Computed values

We ran RPBE on r2SCAN geometries on vacancy-assisted cobalt migration in RhSi [Pnma, #62] (at a Rh lattice site with a paired Rh vacancy, cell axes ordered b < a < c) (remark: not checked against measurements; an upper bound; activation energies built on it missed their lab check) and found that its migration barrier (along [010]) is 2.67 eV, its upper bound on the migration barrier (within the (001) plane) is 2.69 eV, its upper bound on the migration barrier (in all three dimensions) is 2.91 eV and its top of the highest hop in which the guest moves (above the lowest guest-vacancy pair) is 2.67 eV. We ran r2SCAN meta-GGA on diffusion of interstitial antimony in Mo3Si [Pm-3n, #223] (remark: not checked against measurements) and found that its migration barrier (in all three dimensions) is 3.15 eV, its solution energy at the highest saddle (against bulk Sb) is 10.98 eV, its energy of the true interstitial above the lowest form, where it takes a host atom's site is 2.03 eV and its migration barrier as a true interstitial, never resting on a host atom's site is 1.12 eV. We ran optB86b-vdW on r2SCAN geometries on diffusion of interstitial lithium in NbC [Fm-3m, #225] (remark: not checked against measurements) and found that its migration barrier (in all three dimensions) is 1.67 eV and its solution energy at the highest saddle (against bulk Li) is 5.49 eV. When Zn migration by the vacancy mechanism in RhAl [Pm-3m] (on Rh's site, paired with a vacancy of Rh) is calculated with RPBE on r2SCAN geometries (remark: not checked against measurements; an upper bound; activation energies built on it missed their lab check), the migration barrier (in all three dimensions) is 3.16 eV and the top of the highest hop in which the guest moves (above the lowest guest-vacancy pair) is 1.09 eV. When diffusion of the Ti self-interstitial along the coincidence interface of C54 TiSi2(001) with N-terminated wurtzite AlN(000-1) (0.1° twist, 4:9 matching of 2D unit cells, 2.5% and 1.9% strain on the AlN side, axes a, b, c in order of increasing length) is calculated with RPBE (remark: the same calculation in r2SCAN missed its lab check; an idealized interface; the defect's lowest form includes an antisite, and might come apart), the migration barrier (along [110]) is 1.39 eV and the migration barrier (in the plane, perpendicular to [110]) is 1.39 eV. When diffusion of the interstitial N in bulk fluorite NiSi2 is calculated with DFT (PBEsol) (remark: not checked against measurements), the migration barrier is 0.35 eV. When diffusion of the pair of substitutional Sb and a vacancy on Si sites along the (211) twin boundary in C11b MoSi2 is calculated with r2SCAN meta-GGA (remark: not checked against measurements), the migration barrier (along [1-20]) is 2.01 eV, the migration barrier (along [21-5]) is 2.01 eV and the migration barrier in the easiest direction minus the bulk's is 1.04 eV. When Li migration by the vacancy mechanism in Ru2Al3 [I4/mmm] (on Al's site, paired with a vacancy of Al) is calculated with RPBE on r2SCAN geometries (remark: not checked against measurements; an upper bound; activation energies built on it missed their lab check), the migration barrier (within the (001) plane) is 0.78 eV, the upper bound on the migration barrier (in all three dimensions) is 2.55 eV and the top of the highest hop in which the guest moves (above the lowest guest-vacancy pair) is 0.27 eV. We ran r2SCAN meta-GGA on diffusion of the pair of substitutional Cu and a vacancy on Al sites in bulk CsCl-type IrAl (remark: not checked against measurements) and found that its migration barrier is 2.61 eV. We ran optB86b-vdW on r2SCAN geometries on vacancy-assisted ruthenium migration in TiSi [Pnma, #62] (replacing titanium, paired with a titanium vacancy, with b < c < a) (remark: not checked against measurements; activation energies built on it missed their lab check) and found that its migration barrier (along [010]) is 3.20 eV, its upper bound on the migration barrier (in all three dimensions) is 3.66 eV and its top of the highest hop in which the guest moves (above the lowest guest-vacancy pair) is 2.64 eV. When vacancy-assisted palladium migration in Al2Pt [Fm-3m, #225] (substituting for Al, as a complex with a vacant Al site) is calculated with r2SCAN meta-GGA (remark: not checked against measurements; activation energies built on it missed their lab check), the migration barrier (in all three dimensions) is 1.50 eV and the top of the highest hop in which the guest moves (above the lowest guest-vacancy pair) is 1.50 eV. When vacancy-assisted beryllium migration in HfB2 [P6/mmm, #191] (substituting for Hf, as a complex with a vacant Hf site) is calculated with optB86b-vdW on r2SCAN geometries (remark: not checked against measurements; activation energies built on it missed their lab check), the migration barrier (within the (001) plane) is 4.81 eV and the top of the highest hop in which the guest moves (above the lowest guest-vacancy pair) is 4.81 eV. When Co migration by the vacancy mechanism in Ni2Si [Pnma] (on Ni's site, paired with a vacancy of Ni, axes b < a < c) is calculated with r2SCAN meta-GGA (remark: not checked against measurements; activation energies built on it missed their lab check), the migration barrier (along [010]) is 1.27 eV, the upper bound on the migration barrier (within the (100) plane) is 1.52 eV, the upper bound on the migration barrier (in all three dimensions) is 1.79 eV and the top of the highest hop in which the guest moves (above the lowest guest-vacancy pair) is 1.27 eV. We ran r2SCAN meta-GGA on Zr migration by the vacancy mechanism in TiSi2 [Cmcm] (on Ti's site, paired with a vacancy of Ti, axes a < c < b) (remark: not checked against measurements; an upper bound; activation energies built on it missed their lab check) and found that its migration barrier (along [001]) is 5.55 eV, its upper bound on the migration barrier (within the (010) plane) is 6.23 eV, its upper bound on the migration barrier (in all three dimensions) is 7.22 eV and its top of the highest hop in which the guest moves (above the lowest guest-vacancy pair) is 4.31 eV. When diffusion of the O interstitial or interstitialcy along the Σ13 (510)[001] symmetric tilt grain boundary in rock-salt TiN is calculated with r2SCAN meta-GGA (remark: not checked against measurements), the migration barrier (along [001]) is 1.11 eV, the migration barrier (along [1-50]) is 4.93 eV, the migration barrier in the easiest direction minus the bulk's is 0.05 eV and the migration barrier in the easiest direction minus the bulk's, plus the segregation energy is -6.08 eV. When diffusion of the pair of substitutional Al and a vacancy on Si sites along the (114)[1-10] symmetric tilt grain boundary in C11b WSi2 is calculated with DFT (PBEsol) (remark: not checked against measurements), the migration barrier (along [1-10]) is 1.88 eV, the migration barrier (along [22-1]) is 3.08 eV, the migration barrier in the easiest direction minus the bulk's is 1.21 eV and the migration barrier in the easiest direction minus the bulk's, plus the segregation energy is -0.88 eV. We ran PBEsol on r2SCAN geometries on vacancy-assisted calcium migration in IrO2 [P42/mnm, #136] (substituting for Ir, as a complex with a vacant Ir site) (remark: not checked against measurements; a structure wasn't relaxed in its final electronic state; activation energies built on it missed their lab check) and found that its migration barrier (in all three dimensions) is 4.54 eV and its top of the highest hop in which the guest moves (above the lowest guest-vacancy pair) is 1.84 eV. We ran RPBE on diffusion of the pair of substitutional Mg and a vacancy on Al sites along the Σ3 (112)[1-10] symmetric tilt grain boundary in L12 Al3Sc (remark: not checked against measurements) and found that its migration barrier (along [1-10]) is 1.19 eV, its migration barrier (along [11-1]) is 1.21 eV, its migration barrier in the easiest direction minus the bulk's is 0.24 eV and its migration barrier in the easiest direction minus the bulk's, plus the segregation energy is -0.18 eV. When diffusion of the pair of substitutional As and a vacancy on Si sites along the coincidence interface of tetragonal MoSi2(110) with Si-terminated 3C-SiC(111) (matched at 4:9 surface cells, rotated by 0.1°, SiC strained by -2% and -2.3%) is calculated with r2SCAN meta-GGA (remark: this method missed its lab check; an idealized interface), the migration barrier (along [-111]) is 1.80 eV, the migration barrier (in the plane, perpendicular to [-111]) is 1.80 eV, the migration barrier in the easiest direction minus the bulk's is 0.89 eV and the migration barrier in the easiest direction minus the bulk's, plus the segregation energy is -0.12 eV. When diffusion of the Cu vacancy in bulk θ-CuAl2 is calculated with RPBE (remark: the same calculation in r2SCAN missed its lab check), the migration barrier is 0.66 eV. We ran optB86b-vdW on r2SCAN geometries on vacancy-assisted yttrium migration in Zr [P63/mmc, #194] (substituting for Zr, as a complex with a vacant Zr site) (remark: not checked against measurements) and found that its migration barrier (within the (001) plane) is 0.61 eV, its upper bound on the migration barrier (in all three dimensions) is 0.67 eV, its top of the highest hop in which the guest moves (above the lowest guest-vacancy pair) is 0.33 eV and its solute-vacancy binding energy (positive if they attract) is 0.15 eV. We ran RPBE on r2SCAN geometries on diffusion of interstitial rhenium in ZrB2 [P6/mmm, #191] (remark: not checked against measurements) and found that its migration barrier (within the (001) plane) is 2.76 eV, its migration barrier (in all three dimensions) is 2.95 eV, its energy of the true interstitial above the lowest form, where it takes a host atom's site is 1.39 eV and its migration barrier as a true interstitial, never resting on a host atom's site is 1.56 eV. We ran HSE06 on r2SCAN geometries on diffusion of interstitial ruthenium in TaN [P-62m, #189] (remark: not checked against measurements; a hybrid on so coarse a k-mesh is unreliable in a metal) and found that its migration barrier (along [001]) is 2.68 eV. We ran r2SCAN meta-GGA on vacancy-assisted tin migration in MoP [P-6m2, #187] (substituting for P, as a complex with a vacant P site) (remark: not checked against measurements; activation energies built on it missed their lab check) and found that its migration barrier (within the (001) plane) is 2.17 eV, its upper bound on the migration barrier (in all three dimensions) is 3.93 eV and its top of the highest hop in which the guest moves (above the lowest guest-vacancy pair) is 2.17 eV.